NiSi (Pnma), B migration by the interstitial mechanism
functional: RPBE on rescaled r2SCAN geometries
remark: not checked against measurements; a lower path may have been missed
migration barrier for diffusion along [100] (without zero-point energy): 0.78 eV
migration barrier for diffusion along [100] (with zero-point energy from r2SCAN): 0.78 eV

an O vacancy near the interface of SiO2 on Si0.75Ge0.25(001) strained to Si, 0.9 Å into the Si0.75Ge0.25 from interface 1, total charge 0, reaction: Si-Si + HF → Si-F + H-Si
functional: RPBE
remark: one path at one site in one model; not checked against measurements
reverse barrier: 2.02 eV

neon–iodine neutral-atom pair in isolation, ΔE = E_pair − ΣE_atom, lowest electronic state identified
functional: scalar-relativistic PBE0
remark: not checked against measurements
interaction energy (3 Å apart): 0.043 eV

low-density a-InGaZnO₄ (ρ = 5.53 g/cm³), O atom (bonded to 1 Ga and 2 Zn; 3.20 Å from the defect) at an O vacancy (charge 0; the missing O was bonded to 2 Ga and 2 Zn; nearest metals Ga at 1.2 Å, Zn at 1.8 Å, Zn at 1.9 Å, Ga at 2.6 Å and Ga at 2.9 Å)
functional: DFT (r2SCAN)
remark: not checked against measurements; a learned potential made the glass; with the core hole its sign may differ
initial-state O 1s binding-energy shift (relative to its element's mean in the defect-free film): -0.48 eV
initial-state O 1s binding-energy shift (relative to the same atom without the defect): 0.08 eV

the aqueous cleavage of the Ge-Sn bond of GeF3-SnH3 (a cluster model of GeSn) by F⁻, 3 further explicit waters, etchant at 1 mol/L, associative path
functional: r2SCAN-D4/SMD//B3LYP-D4
remark: this method missed its lab check; no saddle was found, so a constrained structure stands in for it; in ωB97M-V/SMD it lies below a neighboring minimum, so is no barrier from that side
Gibbs energy of the first transition state relative to the separated reactants (Ge-F forms, 25 °C): 28.9 kJ/mol

Mo monomer on W(110) with a quarter of the first-layer atoms replaced by Cu
functional: transition-state theory on PBEsol with r2SCAN+rVV10's prefactor
remark: not checked against measurements; the added element's arrangement is assumed; the prefactor is assumed, and may be tenfold off
rate per path of exchange with a surface atom (25 °C): 2.4e-05 s⁻¹
rate per path of exchange with a surface atom (100 °C): 0.061 s⁻¹
rate per path of exchange with a surface atom (250 °C): 470 s⁻¹
rate per path of exchange with a surface atom (400 °C): 67000 s⁻¹

adsorbed H₂ on Mo(110) with preadsorbed Cl at 8.9 atoms/nm², lateral cell area: 1.12 nm²
functional: rev-vdW-DF2
remark: this method missed its lab check on clean surfaces; it may split as it lands; it binds differently on the clean surface
change in adsorption energy from the clean surface (positive if weaker): 0.35 eV

gaseous Ga(PH3)⁻, triplet, anion of: (phosphine)gallium
functional: ωB97X-D3(BJ)
zero-point energy: 0.664 eV
lowest harmonic wavenumber: 167 cm-1
highest harmonic wavenumber: 2318 cm-1

gaseous MoO(Me-amd)⁻, triplet, anion of: (N,N'-dimethylacetamidinato)oxomolybdenum
functional: ωB97X-D3(BJ)
remark: a ground state's spin is unsure
Mo-O distance: 1.714 Å
Mo-N distance (center to ligand): 2.184 Å
N-Mo-N angle: 61 degrees
N-Mo-O angle: 139 degrees

asymmetric 50.1° grain boundary (2 -3 0)/(-2 8 -7) (Σ39) in L12 Al3Sc
functional: PBEsol + Landauer transport
remark: the same calculation in r2SCAN missed its lab check on pure metals' clean boundaries
specific resistance: 1.77 fΩ m²
mean electron reflection probability (incident from the (2 -3 0) grain): 50.5 %
mean electron reflection probability (incident from the (-2 8 -7) grain): 50.1 %
Landauer conductance per area: 0.2838 ×10¹⁵ S/m²

gaseous BiI3⁺, doublet, rearranged, cation of: bismuth triiodide
functional: ωB97X-D3(BJ)
zero-point energy: 0.049 eV

gaseous HfCp2F2, name: bis(cyclopentadienyl)difluorohafnium
functional: r2SCAN-D4//ωB97X-D3(BJ)
remark: not checked against measurements; more diffuse functions might bind the anion more; the ion is at best metastable; a dipole-bound anion wouldn't show in this basis
adiabatic electron affinity: -0.09 eV